1. O vacancy near the interface of the (001) face of monoclinic HfO₂ on amorphous SiO₂, 0.2 Å into the monoclinic HfO2 from interface 1, at a site bonded to 2 Hf + 1 Si: HSE06 (remark: one site in one model; a metastable level; this method missed its lab check) thermodynamic transition level ε(+1/0) referenced to the valence band maximum of monoclinic HfO₂ 2.66 eV, (+1/0) charge-state transition energy measured downward from the bottom of the monoclinic HfO₂ conduction band 3.02 eV, ε(+1/0) − E_VBM, a-SiO₂ 3.21 eV, EC − Et (+1/0, a-SiO₂) 4.26 eV